Simulation summary

Compound, Case, Theory, Remark, Result
"WCl5 adsorbed on Si0.5Ge0.5(100)-(2×1), with one H on each dimer atom", "coverage 0.82 per nm², intact", r²SCAN+rVV10, one random arrangement of the alloy, net Bader charge on the adsorbate -0.22 e; vacuum level shift on adsorption 0.70 eV; magnitude of the adsorbate's Hirshfeld spin moment 0.98 μB
SO2 adsorbate on the clean (0001) surface of ruthenium, "intact molecule, surface coverage 0.99 nm^-2", r²SCAN+rVV10, -, net Bader charge on the adsorbate -0.80 e; work function change on adsorption 0.18 eV
CH3N(CH)CH3 adsorbed on Co(0001), -, rev-vdW-DF2, -, net Bader charge on the adsorbate -0.34 e; work function change on adsorption (one adsorbate per 0.85 nm²) -1.27 eV; highest harmonic wavenumber of the adsorbate 3025 cm-1
Si-terminated C49-TiSi2(021) slab (cell edges a < c < b) with adsorbed CH3NCH, -, rev-vdW-DF2, -, net Bader charge on the adsorbate -0.80 e; work function change on adsorption (one adsorbate per 1.36 nm²) -0.55 eV; highest harmonic wavenumber of the adsorbate 3005 cm-1
ClF3 on unpassivated MgO(100), "intact molecule, surface coverage 0.71 nm^-2", r²SCAN+rVV10, "at best metastable, as a reacted form is lower in r2SCAN+rVV10", net Bader charge on the adsorbate -0.56 e; vacuum level shift on adsorption 0.99 eV
AlH3(N(CH3)3) adsorbed on Mo(110) precovered with 10.7 F per nm², 1.12 nm² of surface per periodic cell, rev-vdW-DF2, "the layer rearranges into a higher form than its reference, and a lower one may exist; an adsorbed state may be short-lived; it may split as it lands; the layer has a lower arrangement that the search missed", net Bader charge on the adsorbate 0.32 e; work function change on adsorption -1.83 eV; highest harmonic wavenumber of the adsorbate 3045 cm-1
adsorbed CF3 on unpassivated Si(100) with a p(2×2) buckled-dimer reconstruction, "intact molecule, surface coverage 0.85 nm^-2", r²SCAN+rVV10, "at best metastable, as a reacted form is lower in r2SCAN+rVV10", net Bader charge on the adsorbate -0.77 e; vacuum level shift on adsorption 0.27 eV; magnitude of the adsorbate's Hirshfeld spin moment 0.00 μB
"AlCl3 adsorbed on TiN(111), with a full layer of O in the places of the next N", "coverage 1.08 per nm², intact", r²SCAN+rVV10, an idealized termination; a bond of the surface opens, net Bader charge on the adsorbate 0.17 e; work function change on adsorption -0.02 eV
"EtSH adsorbed on hydroxylated β-Ga2O3(010), with 5.8 terminal OH and 5.8 bridging OH per nm²", "coverage 0.73 per nm², intact", r²SCAN+rVV10, -, net Bader charge on the adsorbate 0.10 e; vacuum level shift on adsorption -0.32 eV
Mo((CH3)3CN)(N(CH3)2)2 adsorbed on Si-terminated tetragonal MoSi2(112), -, rev-vdW-DF2, -, net Bader charge on the adsorbate -0.71 e; work function change on adsorption (one adsorbate per 1.65 nm²) -1.09 eV; highest harmonic wavenumber of the adsorbate 3037 cm-1
CH3N(CH3)CH2CH adsorbed on Ni/Si-terminated NiSi(010) (axes b < a < c), -, rev-vdW-DF2, -, net Bader charge on the adsorbate -1.12 e; work function change on adsorption (one adsorbate per 1.16 nm²) -0.98 eV; highest harmonic wavenumber of the adsorbate 3033 cm-1
"atomic O adsorbed on fluorinated anatase TiO2(001), with 4.7 terminal F per nm²", θ = 0.78 nm⁻², r²SCAN+rVV10, the real surface's reconstruction is left out, net Bader charge on the adsorbate -0.45 e; vacuum level shift on adsorption -0.07 eV; magnitude of the adsorbate's Hirshfeld spin moment 0.00 μB
CH4 on a distorted clean cubic TaN(100) surface, "intact molecule, surface coverage 0.65 nm^-2", r²SCAN+rVV10, "the thin slab distorts; the surface is metastable, as it has a lower form", net Bader charge on the adsorbate -0.02 e; work function change on adsorption -0.16 eV
AlH3(N(CH3)3) adsorbed on Al-terminated RuAl(100) precovered with 16.7 O per nm², 1.07 nm² cell, rev-vdW-DF2, the surface itself rearranges; the layer rearranges into a lower form than its reference; an adsorbed state may be short-lived; it may split as it lands; the layer has a lower arrangement that the search missed, net Bader charge on the adsorbate 0.04 e; work function change on adsorption 0.62 eV; highest harmonic wavenumber of the adsorbate 3060 cm-1
CH2CH(ads) on Ni(111), -, rev-vdW-DF2, -, net Bader charge on the adsorbate -0.38 e; work function change on adsorption (one adsorbate per 0.85 nm²) -0.45 eV; highest harmonic wavenumber of the adsorbate 3063 cm-1
CHCHCCHO(ads) on Ir(111), -, rev-vdW-DF2, -, net Bader charge on the adsorbate -0.71 e; work function change on adsorption (one adsorbate per 1.03 nm²) -0.63 eV; highest harmonic wavenumber of the adsorbate 3011 cm-1
SF4 adsorbed on a free monolayer of MoS2, "coverage 0.72 per nm², intact", r²SCAN+rVV10, -, net Bader charge on the adsorbate -0.04 e; vacuum level shift on adsorption 0.17 eV
HCl adsorbed on the β-Si3N4(0001) surface bearing 6.0 F and 6.0 NH groups per nm², "intact molecule, surface coverage 0.67 nm^-2", r²SCAN+rVV10, -, net Bader charge on the adsorbate 0.02 e; vacuum level shift on adsorption 0.07 eV
Sc(CH3)Cp2 adsorbed on Al/Sc-terminated Al3Sc(111), -, rev-vdW-DF2, "some starts fell apart, so it may be short-lived", net Bader charge on the adsorbate -0.70 e; work function change on adsorption (one adsorbate per 2.03 nm²) -0.55 eV; highest harmonic wavenumber of the adsorbate 3139 cm-1
"SiCl4 adsorbed on fluorinated bixbyite Y2O3(111), with 3.1 bridging F per nm²", "coverage 0.52 per nm², intact", r²SCAN+rVV10, "at best metastable, as a reacted form is lower in r2SCAN+rVV10", net Bader charge on the adsorbate -0.04 e; vacuum level shift on adsorption 0.64 eV
"TiCl4 on the rutile SnO2(110) facet, hydroxylated with 4.7 terminal and 4.7 bridging OH per nm²", "intact molecule, surface coverage 0.78 nm^-2", r²SCAN+rVV10, -, net Bader charge on the adsorbate -0.09 e; vacuum level shift on adsorption 1.09 eV
AlCpCl adsorbed on Al-terminated Al3Ti(110), -, rev-vdW-DF2, -, net Bader charge on the adsorbate -0.75 e; work function change on adsorption (one adsorbate per 1.4 nm²) -0.25 eV; highest harmonic wavenumber of the adsorbate 3131 cm-1
CH4 adsorbed on the clean α-Al2O3(0001) surface, "intact molecule, surface coverage 0.73 nm^-2", r²SCAN+rVV10, -, net Bader charge on the adsorbate 0.01 e; vacuum level shift on adsorption -0.40 eV
InCl3 adsorbed on α-cristobalite SiO2(101) with 2.4 OSiMe3 and 2.4 OH per nm², "coverage 0.61 per nm², intact", r²SCAN+rVV10, "distant slab atoms move, so it may depend on the cell's size; one of several forms of this termination", net Bader charge on the adsorbate -0.04 e; vacuum level shift on adsorption 0.46 eV